Calculated properties

Calculations on interstitial O near the interfaces of the Hf0.5Zr0.5O2/SiO2 stack on Si(001) (0.6 Å into the Si from interface 1, the upper (001) face of Si against SiO2, bonded to 2 Si at charge 0) with HSE06 hybrid DFT (remark: one site in one model; the defect moves or rebonds away from this site) yield a net magnetic moment (spin only) in charge state 0 of 0.00 μB, a nearest-neighbor distance of the O atom, to Si, charge state 0 of 1.610 Å and a q_IAO(O), charge state 0 of -0.91 e.
With optB88-vdW//rev-vdW-DF2, we obtain for the reaction ZrCl2* → ZrCl* + Cl* on Al-terminated D023-ZrAl3(110) (remark: the same calculation in rev-vdW-DF2 missed its lab check) an ETS − EIS, with the adsorbed reactant as initial state of 0.69 eV.
With ωB97M-V//r2SCAN+rVV10, we obtain for the etch step *GaCl + *N + HF(g) + HF(g) → *GaCl-F + *N-H + HF(g), where F is shared with Ga and Ga (HF splitting its H-F bond over GaCl and N, with a second HF as the proton's relay) on GaN (0001) slab carrying 0.75 Cl per top Ga (at a site where one N atom starts bonded to Ga at 1.93, Ga at 1.94, Ga at 1.95, Ga at 1.98 Å, 1.05 nm² cell) (remark: not checked against measurements; other bonds change too; the polar slab has an unscreened field; the product isn't quite the equation's) a reaction energy from the separated reactants to the separated products of 0.70 eV and a reaction energy from the separated reactants to the adsorbed products, before desorption of 0.64 eV.
Calculations on an N atom (bonded to 3 Ga at 1.84 to 1.86 Å; 2.6 Å from the defect's centre; 0.9 Å into the GaN from the interface at the N face (000-1) of GaN) at interstitial H (charge -1; 1.0 Å into the amorphous Si3N4 from the interface at the N face (000-1) of GaN) in a stack of Si3N4 on polar-face GaN with HSE06 hybrid DFT (remark: one small model of the interface) yield a ground-state intrinsic atomic orbital (IAO) charge on the nitrogen atom of -0.93 e.
With r2SCAN + T-matrix, we obtain for nitrogen at a substitutional site (N(C)) in carbon in Fd-3m, No. 227 (neutral, 1 unpaired electron) (remark: not checked against measurements; leaves out scattering by the defect's spin or reorientation) a lowest resonance frequency in phonon scattering from the phase shifts, including broad resonances of 26 THz.
With HSE06 hybrid DFT, we obtain for N on O's site next to Sr on Hf's site in HfZrO4 in Pc (polar orthorhombic phase, Hf and Zr in alternate (001) planes, charge +2, spin 1/2, on the O site with 2 Hf and 1 Zr at a mean 2.11 Å, about C1 symmetry, nucleus: Zr with 6 O at 1.99 to 2.48 Å and 1 N at 2.23 Å, 2.23 Å from the atom with the most spin) (remark: the isotropic part lacks core polarization) a ⁹¹Zr anisotropic hyperfine coupling constant b (A∥ = a + 2b) of -6.06 MHz.
With HSE06 on r2SCAN geometries, we obtain for an In atom (with a share of the trapped electrons; neighbours O at 2.17, 2.24, 2.31, 2.40 and 2.61 Å; nearest metal Zn at 2.62 Å; 2.95 Å from the defect) at interstitial H (charge -1; as a hydroxyl; nearest metals Zn at 2.4 Å, Ga at 2.4 Å, In at 2.7 Å, Zn at 2.8 Å and Zn at 2.8 Å) in amorphous multicomponent oxide with In, Ga and Zn cations in a mole ratio of 1:3:2 (remark: such values missed their lab check, which had only other elements; a learned potential made the glass; metals trap two of the electrons, and in HSE06 such forms are almost never as stable as charge +1) a ¹¹⁵In nuclear quadrupole coupling constant (C_Q) of -355 MHz and an asymmetry parameter of the nuclear quadrupole interaction of 0.68.
With LAK on r2SCAN geometries, we obtain for a Zn atom (bonded to 3 O and 1 H; to 4 O without the defect; 1.86 Å from the defect) at an O vacancy holding two H (charge 0; as two H on metals; the missing O was bonded to 4 Zn; nearest metals Zn at 1.7 Å, Zn at 2.0 Å, Zn at 2.1 Å, Zn at 2.6 Å and In at 3.1 Å) in amorphous InZnO_x (In/Zn = 1/5) (remark: such values missed their lab check; a learned potential made the glass) an electric quadrupole interaction constant C_Q(⁶⁷Zn) of 30.7 MHz.
With optB86b-vdW on r2SCAN geometries, we obtain for a palladium atom occupying a nickel lattice site (Pd(Ni)) in nickel disilicide in Fm-3m, No. 225 (rich limits set by the pure elements or spontaneous vacancies, ignoring other compounds) (remark: not checked against measurements) a heat of solution of bulk palladium at the Ni-rich limit of 0.71 eV and a heat of solution of bulk palladium at the Si-rich limit of -0.28 eV.
Calculations on an O atom (bonded to 3 Ga; to 2 Ga without the defect; 3.24 Å from the defect) at interstitial H (charge +1; as a hydroxyl; nearest metals Ga at 2.5 Å, Ga at 2.6 Å, Ga at 2.6 Å, Ga at 2.7 Å and Ga at 3.3 Å) in amorphous GaZnO_x (Ga/Zn = 5/1) with LAK on r2SCAN geometries (remark: such values missed their lab check; a learned potential made the glass; includes a lasting rearrangement of the glass) yield a ¹⁷O QCC (C_Q) of 5.30 MHz.
Calculations on the reactant complex of the gas-phase ligand exchange Ir(hfac)(CO)2 + BH3 → IrH(CO)2 + BH2OC(CF3)(CHC(CF3)(O)) (singlet; hfac: hexafluoroacetylacetonate) with PBE0-D3(BJ)//ωB97X-D3(BJ) (remark: not checked against measurements) yield a ΔH_298 with respect to the isolated reactants of -54.7 kJ/mol.
Calculations on the reaction Si-O + HF → Si-F + H-O of one molecule with one Si-O bond in amorphous phase of CaMgSi2O6 (at one 1.62 Å bond picked for a low transition state, with the attacked Si bonded to 4 O, and the leaving O to 1 Si and 2 Mg at angles of 110° and 120° to the bond) with r2SCAN on r2SCAN+rVV10 geometries (remark: barely checked against measurements; a learned potential made the glass; other bonds change too; probably about 0.2 eV too low, to judge by coupled cluster on molecules; the search is unsure in glasses with a metal; the highest of 2 saddles; the attacked bond doesn't fully break) yield a ΔE‡ (relative to the separated gas molecule and glass) of -0.29 eV.
Calculations on a carbon atom occupying an aluminum lattice site (C(Al)) in aluminum antimonide (charge -1) with r2SCAN meta-GGA yield a d(C–Sb) for the 4 closest Sb atoms of 2.39 Å and a k_stretch(C–Sb) for the 4 nearest Sb atoms of 3.4 eV/Å².
With r2SCAN ΔSCF on r2SCAN+rVV10 geometries, we obtain for a C atom (in a molecule with no bond to the surface; bonded to 3 H and Hf; one of 2 alike) of intact adsorbed HfCp2Me2 on hydroxylated α-cristobalite SiO2(101) (single silanols, 4.9 OH/nm²) (coverage 0.61 per nm²) (remark: not checked against measurements) a core-level C 1s binding-energy shift (relative to C bonded to 3 H and Hf in gaseous HfCp2Me2) of -0.26 eV, an initial-state part of the C 1s shift (relative to C bonded to 3 H and Hf in gaseous HfCp2Me2) of 0.24 eV and a final-state (screening) part of the C 1s shift (relative to C bonded to 3 H and Hf in gaseous HfCp2Me2) of -0.50 eV.
With r2SCAN meta-GGA, we obtain for an In atom (bonded to 5 O; 3.98 Å from the defect) at an O vacancy holding one H (charge -1; as H on metal; the missing O was bonded to 1 In, 2 Ga and 1 Zn; nearest metals Ga at 1.6 Å, Ga at 1.6 Å, Zn at 2.1 Å, In at 2.1 Å and In at 3.7 Å) in amorphous In-Ga-Zn oxide (In:Ga:Zn = 2:1:1) (remark: not checked against measurements; a learned potential made the glass; it may ionize in a larger cell; metals trap two of the electrons, and in HSE06 such forms are almost never as stable as charge +1; without the cell's charged background, about 0.2 eV higher per unit of positive charge; with the core hole its sign may differ) an initial-state In 1s core-level binding energy shift relative to the In average in the defect-free film of -0.34 eV and an initial-state In 1s core-level binding energy shift relative to the same atom in the defect-free structure of -0.03 eV.
With r2SCAN molecular dynamics, we obtain for the recoil ejection of TiO from the surface of initially bare TiN(100), then modified (N replaced by O: 5.6 per nm²) (kick along the outward normal to the group TiO as a whole with ligands that it shared with its neighbours, which has 3 Ti-N, 1 Ti-O and 4 O-Ti bonds to the surface and whose Ti lies 0.27 Å below the highest atom, 0.71 nm² cell at 0 K, one trajectory after a recoil of 11.17 eV) a TiO displacement along the outward normal at t = 101.69 fs of 3.51 Å, a TiO displacement along the outward normal at t = 132.32 fs of 4.01 Å and a TiO displacement along the outward normal at t = 166.22 fs of 4.53 Å.